DFT results

| Compound | Symmetry | Method | Remark | Computed bandgap energy [eV] |
|---|---|---|---|---|
| Ca4N2HBr | R-3m, no. 166 | LC-ωPBE | doubtful: differences from other cells or methods may come from unequal k-meshes, smearings or other settings | 9.04 |